{"formula": "Ta–O bond cleavage in TaO(OH)2-OTaO(OH)2 (a cluster model of Ta2O5) by H3PO4 in aqueous solution", "case": "no extra explicit H2O, [etchant] = 1 M, pathway where the new group coordinates to the metal first", "xc": "LC-ωPBE-D3(BJ)/SMD//B3LYP-D4", "remark": "this method missed its lab check; the change with temperature is unreliable; the metal has fewer neighbors than in many solids, so may react far more easily than its film; the metal may hold too few waters; ωB97M-V's barriers on metals are below measured ones; forms with a further bridge, which can be much lower, were left out", "base-10 logarithm of the per-bond Eyring rate in s⁻¹ at 80 °C and an etchant concentration of 1 mol L⁻¹": 2.7, "base-10 logarithm of the per-bond Eyring rate in s⁻¹ at 160 °C and an etchant concentration of 1 mol L⁻¹": 4.3}
{"formula": "bond-breaking attack by aqueous F⁻ on the Si–O bond of the Sn-silicate model cluster SiF3–OSn(OH)3", "case": "plus 3 explicit H2O, etchant conc. 1 M, proceeding associatively", "xc": "r²SCAN-D4/SMD//B3LYP-D4", "remark": "this method missed its lab check; the change with temperature is unreliable; the metal has fewer neighbors than in many solids, so may react far more easily than its film; the metal may hold too few waters; forms with a further bridge, which can be much lower, were left out", "base-10 logarithm of the per-bond Eyring rate in s⁻¹ at 80 °C and an etchant concentration of 1 mol L⁻¹": 8.1}
{"formula": "reaction in which H2O2 in water oxidizes the germanium–silicon bond of the SiGe model cluster Ge(SiH3)(OH)2-SiH3", "case": "multi-step oxidation in 1 M etchant, no added explicit water molecules", "xc": "PBE0-D3(BJ)/SMD//B3LYP-D4", "remark": "this method missed its lab check; the change with temperature is unreliable; ωB97M-V's barriers for Ge and SiGe are far above those from measured etch rates", "base-10 logarithm of the per-bond Eyring rate in s⁻¹ at 80 °C and an etchant concentration of 1 mol L⁻¹": -4.9}
{"formula": "H3PO4-assisted hydrolysis of the Si-O bond of Si(OH)F2-OH in aqueous solution", "case": "plus 3 explicit H2O, etchant conc. 1 M, proceeding associatively", "xc": "r²SCAN-D4/SMD//B3LYP-D4", "remark": "this method missed its lab check; the change with temperature is unreliable", "base-10 logarithm of the per-bond Eyring rate in s⁻¹ at 80 °C and an etchant concentration of 1 mol L⁻¹": 6.4, "base-10 logarithm of the per-bond Eyring rate in s⁻¹ at 160 °C and an etchant concentration of 1 mol L⁻¹": 5.6}
{"formula": "Si–O bond cleavage in SiF3-OSiH3 (a cluster model of SiO2) by OH⁻ in aqueous solution", "case": "plus 4 explicit H2O, etchant conc. 1 M, proceeding associatively", "xc": "r²SCAN-D4/SMD//B3LYP-D4", "remark": "this method missed its lab check; the change with temperature is unreliable", "base-10 logarithm of the per-bond Eyring rate in s⁻¹ at 80 °C and an etchant concentration of 1 mol L⁻¹": 4.3}
{"formula": "germanium–germanium bond cleavage of Ge(GeH3)3–GeH3 by acid hydrolysis with H3O⁺ in water, modelling germanium", "case": "explicit solvation by 3 extra waters, 1 molar etchant, direct channel, not via an adduct", "xc": "ωB97M-V/C-PCM//B3LYP-D4", "remark": "this method missed its lab check; the change with temperature is unreliable; ωB97M-V's barriers for Ge and SiGe are far above those from measured etch rates", "base-10 logarithm of the per-bond Eyring rate in s⁻¹ at 80 °C and an etchant concentration of 1 mol L⁻¹": -22.0, "base-10 logarithm of the per-bond Eyring rate in s⁻¹ at 160 °C and an etchant concentration of 1 mol L⁻¹": -17.2}
{"formula": "reaction in which H2O2 in water oxidizes the indium–antimony bond of the InSb model cluster InCl2(H2O)-SbH2", "case": "extra explicit H2O: 3, etchant: 1 mol/L, reaction type: multistep oxidation", "xc": "LC-ωPBE-D3(BJ)/SMD//B3LYP-D4", "remark": "this method missed its lab check; the change with temperature is unreliable; the metal has fewer neighbors than in many solids, so may react far more easily than its film; the metal may hold too few waters; ωB97M-V's barriers on metals are below measured ones", "base-10 logarithm of the per-bond Eyring rate in s⁻¹ at 80 °C and an etchant concentration of 1 mol L⁻¹": -9.7}
{"formula": "the aqueous cleavage of the Si-Cl bond of Si(SiH3)3-Cl (a cluster model of silicon after a halogen's etch) by OH⁻", "case": "no further explicit waters, etchant at 1 mol/L, direct path with no adduct", "xc": "r²SCAN-D4/SMD//B3LYP-D4", "remark": "this method missed its lab check; the change with temperature is unreliable; rough, as its top isn't a saddle; with so few waters the barrier may be far off", "base-10 logarithm of the per-bond Eyring rate in s⁻¹ at 80 °C and an etchant concentration of 1 mol L⁻¹": 9.4}
{"formula": "scission of the B–O bond in the borosilicate glass model cluster B(OH)2-OSi(OH)3 by aqueous OH⁻", "case": "plus 2 explicit H2O, etchant conc. 1 M, proceeding associatively", "xc": "ωB97M-V/C-PCM//B3LYP-D4", "remark": "this method missed its lab check; the change with temperature is unreliable", "base-10 logarithm of the per-bond Eyring rate in s⁻¹ at 80 °C and an etchant concentration of 1 mol L⁻¹": 4.8}
{"formula": "the aqueous cleavage of the Ge-O bond of Ge(OH)-OGeOH (a cluster model of GeO) by water", "case": "3 further explicit waters, in pure water, associative path", "xc": "LC-ωPBE-D3(BJ)/SMD//B3LYP-D4", "remark": "this method missed its lab check; the change with temperature is unreliable", "log10 of the Eyring rate constant per bond (s⁻¹) in pure water at 80 °C": 8.1, "log10 of the Eyring rate constant per bond (s⁻¹) in pure water at 160 °C": 7.5}
{"formula": "oxidation of the Si–Si bond in the silicon cluster model SiH2(SiH3)-SiH3 by HO2⁻ in aqueous solution", "case": "extra explicit H2O: 4, etchant: 1 mol/L, reaction type: multistep oxidation", "xc": "LC-ωPBE-D3(BJ)/SMD//B3LYP-D4", "remark": "this method missed its lab check; the change with temperature is unreliable", "base-10 logarithm of the per-bond Eyring rate in s⁻¹ at 80 °C and an etchant concentration of 1 mol L⁻¹": 0.8}
{"formula": "the aqueous cleavage of the B-N bond of B(NH2)(OH)-NHB(NH2)2 (a cluster model of boron nitride) by HF", "case": "3 further explicit waters, etchant at 1 mol/L, associative path", "xc": "DLPNO-CCSD(T)/CBS//B3LYP-D4 plus ωB97M-V/SMD solvation", "remark": "this method missed its lab check; the change with temperature is unreliable; probably overstates the barrier, as another protonated group would leave first", "base-10 logarithm of the per-bond Eyring rate in s⁻¹ at 80 °C and an etchant concentration of 1 mol L⁻¹": 5.2}
{"formula": "wet-etch step in which HF and H3O⁺ in water jointly break the Si-N bond of the SiCN cluster model Si(OH)3-NHSi(CH3)3", "case": "associative reaction path, 1 M etchant as a preformed complex, 3 added explicit waters", "xc": "r²SCAN-D4/SMD//B3LYP-D4", "remark": "this method missed its lab check; the change with temperature is unreliable; ωB97M-V's Si-N barriers are far below those from measured etch rates", "log10 k (Eyring, per bond, k in s⁻¹, 80 °C, 1 M preassociated etchant)": 8.6}
{"formula": "Si-N cleavage by F⁻(aq) + NH4⁺(aq) in Si(NH2)F2-N(SiH3)2 (SiN cluster model)", "case": "associative reaction path, 1 M etchant as a preformed complex, 3 added explicit waters", "xc": "r²SCAN-D4/SMD//B3LYP-D4", "remark": "this method missed its lab check; the change with temperature is unreliable; probably overstates the barrier, as another protonated group would leave first; counts from a minimum that may not be reached; ωB97M-V's Si-N barriers are far below those from measured etch rates", "log10 k (Eyring, per bond, k in s⁻¹, 80 °C, 1 M preassociated etchant)": 5.7}
{"formula": "H2SO5 oxidation of the Ge–Ge linkage of GeH(GeH3)(OH)-GeH3 (a molecular model of germanium) in water", "case": "multi-step oxidation pathway, 3 extra explicit waters, 1 mol L⁻¹ pre-associated etchant", "xc": "LC-ωPBE-D3(BJ)/SMD//B3LYP-D4", "remark": "this method missed its lab check; the change with temperature is unreliable; B3LYP-D4 and ωB97M-V disagree, so the saddle may be misplaced; ωB97M-V's barriers for Ge and SiGe are far above those from measured etch rates", "log10 k (Eyring, per bond, k in s⁻¹, 80 °C, 1 M preassociated etchant)": -7.0, "log10 k (Eyring, per bond, k in s⁻¹, 130 °C, 1 M preassociated etchant)": -5.6}
{"formula": "breaking of the Ge–O bond of cluster Ge(GeH3)(OH)2–OGeH3 (model of the native oxide on germanium) by HF in water", "case": "plus 3 explicit H2O, etchant conc. 1 M, proceeding associatively", "xc": "LC-ωPBE-D3(BJ)/SMD//B3LYP-D4", "remark": "this method missed its lab check; the change with temperature is unreliable", "base-10 logarithm of the per-bond Eyring rate in s⁻¹ at 80 °C and an etchant concentration of 1 mol L⁻¹": 2.8}
{"formula": "aqueous oxidation of the Si-H bond of Si(OH)-H on an edge of a ten-atom cage cut from silicon and capped with H, as on a (100) face (a cluster model of silicon) by peracetic acid with HF", "case": "multi-step oxidation pathway, 3 extra explicit waters, 1 mol L⁻¹ pre-associated etchant", "xc": "r²SCAN-D4/SMD//B3LYP-D4", "remark": "this method missed its lab check; the change with temperature is unreliable", "log10 k (Eyring, per bond, k in s⁻¹, 80 °C, 1 M preassociated etchant)": 3.0}
{"formula": "Sn–O bond cleavage in Sn(OH)3-OSn(OH)3 (a cluster model of SnO2) by HF2⁻ in aqueous solution", "case": "3 extra explicit H2O, [etchant] = 1 M, incoming ligand coordinates to the metal first", "xc": "r²SCAN-D4/SMD//B3LYP-D4", "remark": "this method missed its lab check; the change with temperature is unreliable; the metal has fewer neighbors than in many solids, so may react far more easily than its film; the metal may hold too few waters; ωB97M-V's barriers on metals are below measured ones; forms with a further bridge, which can be much lower, were left out", "base-10 logarithm of the per-bond Eyring rate in s⁻¹ at 80 °C and an etchant concentration of 1 mol L⁻¹": 4.5}
{"formula": "aqueous cleavage of the Si-B bond of SiH2(OH)-BH3⁻ (a cluster model of boron-doped silicon) by HF with H3O⁺", "case": "adduct-free direct pathway, 1 M etchant as a preformed complex, 3 added explicit waters", "xc": "PBE0-D3(BJ)/SMD//B3LYP-D4", "remark": "this method missed its lab check; the change with temperature is unreliable", "log10 k (Eyring, per bond, k in s⁻¹, 80 °C, 1 M preassociated etchant)": 2.8}
{"formula": "aqueous-phase scission of the silicon–oxygen bond in Si(OH)2F-OSiH3 (a molecular model for SiO2) by the F⁻ ion", "case": "plus 4 explicit H2O, etchant conc. 1 M, proceeding associatively", "xc": "DLPNO-CCSD(T)/CBS//B3LYP-D4 plus ωB97M-V/SMD solvation", "remark": "this method missed its lab check; the change with temperature is unreliable", "base-10 logarithm of the per-bond Eyring rate in s⁻¹ at 80 °C and an etchant concentration of 1 mol L⁻¹": 1.9}
{"formula": "aqueous reaction in which the ClO⁻ anion oxidizes the germanium–silicon bond of the SiGe model cluster GeH2(OH)-SiH3", "case": "extra explicit H2O: 3, etchant: 1 mol/L, reaction type: multistep oxidation", "xc": "PBE0-D3(BJ)/SMD//B3LYP-D4", "remark": "this method missed its lab check; the change with temperature is unreliable; only the oxidant's O transfer was searched, and its Cl transfer may be much faster; ωB97M-V's barriers for Ge and SiGe are far above those from measured etch rates", "base-10 logarithm of the per-bond Eyring rate in s⁻¹ at 80 °C and an etchant concentration of 1 mol L⁻¹": 4.2}
{"formula": "the aqueous cleavage of the Si-O bond of Si(OH)3-OB(OH)3⁻ (a cluster model of borosilicate glass) by H2PO4⁻", "case": "3 further explicit waters, etchant at 1 mol/L, associative path", "xc": "r²SCAN-D4/SMD//B3LYP-D4", "remark": "this method missed its lab check; the change with temperature is unreliable; continuum solvation is poor at so high a charge", "base-10 logarithm of the per-bond Eyring rate in s⁻¹ at 80 °C and an etchant concentration of 1 mol L⁻¹": 5.0, "base-10 logarithm of the per-bond Eyring rate in s⁻¹ at 160 °C and an etchant concentration of 1 mol L⁻¹": 5.0}
{"formula": "aqueous cleavage of the Si-Si bond of SiH-Si at a corner of a ten-atom cage cut from silicon and capped with H, as on a (111) face (a cluster model of silicon) by acid hydrolysis with H3O⁺", "case": "explicit solvation by 3 extra waters, 1 molar etchant, direct channel, not via an adduct", "xc": "LC-ωPBE-D3(BJ)/SMD//B3LYP-D4", "remark": "this method missed its lab check; the change with temperature is unreliable; probably too high, as the hydronium must stay beside the bond", "base-10 logarithm of the per-bond Eyring rate in s⁻¹ at 80 °C and an etchant concentration of 1 mol L⁻¹": -19.0, "base-10 logarithm of the per-bond Eyring rate in s⁻¹ at 160 °C and an etchant concentration of 1 mol L⁻¹": -14.9}
{"formula": "aqueous oxidation of the Si-H bond of Si(CH3)3-H (a cluster model of hydrogen-rich SiC or SiCO) by H2O2", "case": "3 extra explicit waters, c(etchant) = 1 mol/L, oxidation in one step", "xc": "ωB97M-V/C-PCM//B3LYP-D4", "remark": "this method missed its lab check; the change with temperature is unreliable; B3LYP-D4 and ωB97M-V disagree, so the saddle may be misplaced; probably too high, as this functional overestimates saddles with a long O-O bond", "base-10 logarithm of the per-bond Eyring rate in s⁻¹ at 80 °C and an etchant concentration of 1 mol L⁻¹": -13.5}
{"formula": "the aqueous cleavage of the Si-Si bond of SiF3-SiH2PH2 (a cluster model of phosphorus-doped silicon) by HF2⁻", "case": "3 further explicit waters, etchant at 1 mol/L, associative path", "xc": "LC-ωPBE-D3(BJ)/SMD//B3LYP-D4", "remark": "this method missed its lab check; the change with temperature is unreliable", "base-10 logarithm of the per-bond Eyring rate in s⁻¹ at 80 °C and an etchant concentration of 1 mol L⁻¹": 1.6}
{"formula": "neutral aqueous hydrolysis of Si(OH)3-F at the Si–F bond", "case": "no extra explicit H2O, [etchant] = 1 M, associative mechanism", "xc": "DLPNO-CCSD(T)/CBS//B3LYP-D4 plus ωB97M-V/SMD solvation", "remark": "this method missed its lab check; the change with temperature is unreliable", "log10 of the Eyring rate constant per bond (s⁻¹) in pure water at 80 °C": -9.0, "log10 of the Eyring rate constant per bond (s⁻¹) in pure water at 160 °C": -6.0}
{"formula": "the aqueous cleavage of the Ta-O bond of TaO(OH)2-OTaO(OH)2 (a cluster model of Ta2O5) by OH⁻", "case": "1 further explicit water, etchant at 1 mol/L, hydrolysis", "xc": "ωB97M-V/C-PCM//B3LYP-D4", "remark": "this method missed its lab check; the change with temperature is unreliable; the metal has fewer neighbors than in many solids, so may react far more easily than its film; the metal may hold too few waters; with so few waters the barrier may be far off; ωB97M-V's barriers on metals are below measured ones; forms with a further bridge, which can be much lower, were left out", "base-10 logarithm of the per-bond Eyring rate in s⁻¹ at 80 °C and an etchant concentration of 1 mol L⁻¹": 2.8}
{"formula": "H3O⁺-assisted cleavage of the Si–N bond of Si(NHSiH3)2(NH2)-NHSiH3 (a Si3N4 model cluster) by H3PO4 in water", "case": "associative reaction path, 1 M etchant as a preformed complex, 3 added explicit waters", "xc": "ωB97M-V/C-PCM//B3LYP-D4", "remark": "this method missed its lab check; the change with temperature is unreliable; ωB97M-V's Si-N barriers are far below those from measured etch rates", "log10 k (Eyring, per bond, k in s⁻¹, 80 °C, 1 M preassociated etchant)": 4.0, "log10 k (Eyring, per bond, k in s⁻¹, 160 °C, 1 M preassociated etchant)": 5.2}
{"formula": "wet-chemical Si-H bond oxidation by aqueous H2O2 in a SiH(SiH3)F-H cluster representing silicon", "case": "extra explicit H2O: 3, etchant: 1 mol/L, reaction type: multistep oxidation", "xc": "ωB97M-V/C-PCM//B3LYP-D4", "remark": "this method missed its lab check; the change with temperature is unreliable", "base-10 logarithm of the per-bond Eyring rate in s⁻¹ at 80 °C and an etchant concentration of 1 mol L⁻¹": -6.6}
{"formula": "the aqueous cleavage of the Si-N bond of Si(NH2)3-NH2 (a cluster model of silicon nitride) by water (helped by H3PO4)", "case": "3 further explicit waters, etchant at 1 mol/L, associative path", "xc": "ωB97M-V/C-PCM//B3LYP-D4", "remark": "this method missed its lab check; the change with temperature is unreliable; ωB97M-V's Si-N barriers are far below those from measured etch rates", "base-10 logarithm of the per-bond Eyring rate in s⁻¹ at 80 °C and an etchant concentration of 1 mol L⁻¹": 6.8, "base-10 logarithm of the per-bond Eyring rate in s⁻¹ at 160 °C and an etchant concentration of 1 mol L⁻¹": 7.2}
{"formula": "aqueous-phase silicon–oxygen bond scission by H2F3⁻ in silicon oxynitride modeled as the Si(NH2)3-OSiH3 cluster", "case": "plus 3 explicit H2O, etchant conc. 1 M, proceeding associatively", "xc": "LC-ωPBE-D3(BJ)/SMD//B3LYP-D4", "remark": "this method missed its lab check; the change with temperature is unreliable; probably overstates the barrier, as another protonated group would leave first", "base-10 logarithm of the per-bond Eyring rate in s⁻¹ at 80 °C and an etchant concentration of 1 mol L⁻¹": -0.4}
{"formula": "Si–N bond-breaking reaction in the etching of SiCN by aqueous HF2⁻ with NH4⁺, modeled by the Si(CH3)3-NHSiH3 cluster", "case": "adduct-free direct pathway, 1 M etchant as a preformed complex, 3 added explicit waters", "xc": "r²SCAN-D4/SMD//B3LYP-D4", "remark": "this method missed its lab check; the change with temperature is unreliable; ωB97M-V's Si-N barriers are far below those from measured etch rates", "log10 k (Eyring, per bond, k in s⁻¹, 80 °C, 1 M preassociated etchant)": 2.2}